Calculated properties

compound, space group, case, functional, "nearest-neighbour distance of W in the bulk, charge state +1 [Å]", "net charge on the tungsten atom from Löwdin population analysis, for the bulk defect with total charge +1 [e]", Hirshfeld magnetic moment of W in the bulk in charge state +1 [Bohr magnetons]
carborundum, "F4̄3m, #216", "W substituting for Si at the Si core of a 90° Shockley partial, Burgers vector 1/6⟨112⟩, line along ⟨110⟩, glide plane (111), core structure: glide set, with the double-period reconstruction, one defect per 12.3 Å of line", r2SCAN, 1.99, 1.16, 0.67